PBE+U predicts that Na4Li2Co3O6 (C2/c) has a max. atomic spin moment m_s of 2.610 Bohr magnetons.

MACE-MPA-0 (machine-learned potential) predicts that Ag3Ni3Sn2 (P-6m2) has a wavenumber of the lowest-lying optical phonon at the Brillouin zone centre (negative if imaginary) of 68.59 1/cm.

DFT-r2SCAN gives NaLiBi2O6 (R3) (remark: doubtful: it includes the strain energy of another functional's geometry) a formation energy per atom of -1.29 eV per atom.

DFT-PBEsol predicts that YSc4InN6 (P4mm) (remark: doubtful: the gap is so narrow that the bands may be crossed or inverted) has a theoretical band-gap energy of 0.07 eV.